Computed values

Task: estimate the HSE06 on r²SCAN geometries result for an O atom (bonded to 1 In, 1 Ga and 1 Zn; 2.97 Å from the defect) at an O vacancy with one H 2.8 Å away (charge -1; as H on metal; the missing O was bonded to 2 Ga and 2 Zn; the metals nearest to the vacant site are Ga at 1.5 Å, Ga at 1.6 Å, Zn at 2.5 Å, Zn at 2.8 Å and Ga at 3.6 Å) in reduced-density amorphous InGaZnO4 (ρ = 5.24 g cm⁻³) (remark: such values missed their lab check; a learned potential made the glass; metals trap two of the electrons, and in HSE06 such forms are almost never as stable as charge +1).
Answer: ¹⁷O quadrupole coupling constant (C_Q) 4.73 MHz

Task: estimate the r2SCAN result for a B–O defect pair (B_Ga–O_N) in wurtzite GaN (charge +1, Cs symmetry, local vibrational mode: the 5th highest of 10, mostly of atoms other than the defect's B and O, in a phonon gap) (remark: its lab check passed, but had no case like this).
Answer: ω_harm 500 cm-1 and harmonic LVM frequency with the defect's ¹⁶O replaced by ¹⁸O 497 cm-1

Q: What does rev-vdW-DF2 give for SiBrI3 adsorbed on Mo/Si-terminated tetragonal MoSi2(110)?
A: The change in zero-point energy upon adsorption is 0 eV, the net QTAIM charge on the adsorbate is -0.62 e, the work function shift on adsorption at 1 adsorbate per 1.25 nm² is 0.57 eV and the highest harmonic vibrational frequency of the adsorbate is 359 cm-1.

Q: What does transition-state theory on RPBE//r²SCAN+rVV10 give for the reaction O-H* + ZnMe2 → O-ZnMe* + CH4 (first ligand exchange) on hydroxylated m-HfO2(-111) slab carrying 2.3 terminal OH and 2.3 bridging OH groups per square nanometre (calculated in a cell of 1.31 square nanometers) (remark: r2SCAN+rVV10 missed its lab check on barriers; the reference surface relaxed to a lower form)?
A: The log10 of the number of barrier crossings per second per free site from the gas at 1 Torr and 100 °C is -13.9, the log10 of the number of barrier crossings per second per free site from the gas at 1 Torr and 200 °C is -10.8, the log10 of the number of barrier crossings per second per free site from the gas at 1 Torr and 300 °C is -8.7 and the log10 of the number of barrier crossings per second per free site from the gas at 1 Torr and 400 °C is -7.3.

Task: estimate the PW6B95-D3(BJ)//ωB97X-D3(BJ) result for the gas-phase addition WO2Cl2 + SiH3N(CH3)2 → WO(N(CH3)2)(SiH3O)Cl2 (remark: not checked against measurements).
Answer: ΔH_rxn at 298 K -109.4 kJ mol⁻¹

Task: estimate the r²SCAN+rVV10 result for the reaction Al* + 3 F* + TMEDA(g) → Al vacancy + AlF3(TMEDA)(g) (TMEDA = tetramethylethylenediamine) at a top Al atom (originally bonded to 5 F) on amorphous form of AlF3 (simulation cell with a 1.39 nm² cross-section parallel to the surface) (remark: not checked against measurements; one site of one small amorphous model).
Answer: overall reaction energy per atom removed 2.08 eV

Q: What does r²SCAN+rVV10//rev-vdW-DF2 give for Ni(CH2CHCH2)2 on Ni/Si-terminated NiSi(111) with 2.6 preadsorbed Si atoms per nm² (1.16 nm² of surface per periodic cell) (remark: the same calculation in rev-vdW-DF2 missed its lab check on clean surfaces)?
A: The E_ads (negative if bound) is -1.97 eV and the change in adsorption energy relative to the clean surface (positive = weaker binding) is 1.59 eV.

Task: estimate the r2SCAN result for a Ga atom (bonded to 4 O; 3.68 Å from the defect) at interstitial H (charge -1; as H on metal; nearest metals Ga at 1.6 Å, Zn at 2.4 Å, Ga at 2.8 Å, Zn at 2.9 Å and Ga at 3.0 Å) in amorphous multicomponent oxide with In, Ga and Zn cations in a mole ratio of 1:4:1 (remark: not checked against measurements; a learned potential made the glass; usually not the lowest form at this charge; without the cell's charged background, about 0.2 eV higher per unit of positive charge; with the core hole its sign may differ).
Answer: initial-state Ga 1s core-level shift (CLS) from the mean Ga binding energy in the defect-free film -0.63 eV and change in the atom's initial-state Ga 1s binding energy on introducing the defect -0.06 eV

Q: What does BEEF-vdW on rev-vdW-DF2 geometries give for an ordered monolayer of the thiol C8H18S (R-SH → RS* + ½ H2, R = octyl) on bare θ-TaN(0001), ending in Ta (areal density 5.38 nm⁻², 2-molecule supercell) (remark: not checked against measurements; the uncoated surface has a lower, rebuilt form)?
A: The ΔE_rxn per molecule (vs uncoated surface + gas, negative if favourable) is -2.62 eV.

Task: estimate the ωB97M-V/SMD//B3LYP-D4 result for the aqueous cleavage of the Si-N bond of SiF3-N(CH3)2 (a cluster model of SiCN) by OH⁻ (3 further explicit waters, etchant at 1 mol/L, associative path) (remark: this method missed its lab check; the change with temperature is unreliable; ωB97M-V's Si-N barriers are far below those from measured etch rates).
Answer: Δ‡G at 80 °C (greatest increase from the reactants or any preceding local minimum) 52.8 kJ mol⁻¹ and lg(k/s⁻¹) per bond from Eyring theory at 80 °C and c(etchant) = 1 mol/L 5.1

Task: estimate the harmonic transition-state theory on r²SCAN+rVV10//rev-vdW-DF2 result for the reaction SiHCl3* → SiHCl2* + Cl* on Ru/Si-terminated CsCl-type RuSi(110) precovered with 14.4 Si per nm² (0.97 nm² cell) (remark: the same calculation in rev-vdW-DF2 missed its lab check on clean surfaces' barriers; the surface itself rearranges).
Answer: log10(k1/s⁻¹), forward step, T = 200 °C 2.3, log10(k1/s⁻¹), forward step, T = 300 °C 4.0, log10(k1/s⁻¹), forward step, T = 400 °C 5.3, log₁₀(k_−1/s⁻¹), reverse step, per site with θ = 1 for each reacting adsorbate, T = 300 °C 0.6 and log10 of the reactive uptake coefficient per gas-surface collision at T = 300 °C -8.5

Q: What does LAK on r²SCAN geometries give for an O atom (bonded to 4 Zn; 3.28 Å from the defect) at interstitial H (charge -1; as a hydroxyl; nearest metals Zn at 2.5 Å, Zn at 2.5 Å, Zn at 2.6 Å, Zn at 2.6 Å and Zn at 2.9 Å) in non-crystalline Ga-Zn oxide of metal composition Ga:Zn = 1:5 (remark: such values missed their lab check; a learned potential made the glass; it may ionize in a larger cell; metals trap two of the electrons, and in HSE06 such forms are almost never as stable as charge +1; includes a lasting rearrangement of the glass)?
A: The ¹⁷O quadrupole coupling constant (C_Q) is 1.56 MHz.

Q: What does ωB97M-V/SMD//B3LYP-D4 with 12 explicit outer waters give for [Bi(C4H5O6)(H2O)7]²⁺(aq) (square antiprismatic, singlet, ligand bound by 1 carboxyl O, protonated at alcohol O ×2 and carboxyl O; ligand, in any protonation state: L-tartrate)?
A: The total intrinsic atomic orbital (IAO) charge on the outer waters is 0.49 e.

Task: estimate the PBE0-D3(BJ)/SMD//B3LYP-D4 with no outer waters result for the aqueous conversion of [Ag(C2H3O2)(OH)]⁻ (linear, singlet, ligand bound by 1 carboxyl O) to [Ag(C2H3O2)(OH)(H2O)]⁻ (T-shaped, singlet, ligand bound by 1 carboxyl O) (balanced by liquid water; ligand, in any protonation state: acetate) (remark: not checked against measurements).
Answer: standard Gibbs energy change (ΔG°, 25 °C) 23.3 kJ mol⁻¹

Task: estimate the HSE06 on r²SCAN geometries result for interstitial Cu at the perfect screw dislocation in ZnSe in F-43m (Burgers vector 1/2⟨110⟩, line along ⟨110⟩, lowest core structure found, one defect per 16.0 Å of line) (remark: the same calculation in r2SCAN missed its lab check in Si; the core shifts or is rebuilt, so it depends on the defects' spacing).
Answer: defect–dislocation interaction energy, attraction counted as positive, Fermi energy 0.13 eV above the valence band edge 0.90 eV and defect–dislocation interaction energy, attraction counted as positive, Fermi energy 2.31 eV above the valence band edge 1.39 eV

Q: What does RPBE//rev-vdW-DF2 give for the reaction NiCp(NO)(g) + 5 H2O(g) → Ni(s) + 5 CO(g) + 15/2 H2(g) + NO(g) (remark: this method missed its lab check, putting depositions too far uphill)?
A: The electronic reaction energy ΔEr is 8.09 eV, the free energy change of the reaction at 200 °C, 1 bar of each gas is 1.67 eV, the free energy change of the reaction at 300 °C, 1 bar of each gas is 0.68 eV and the free energy change of the reaction at 400 °C, 1 bar of each gas is -0.33 eV.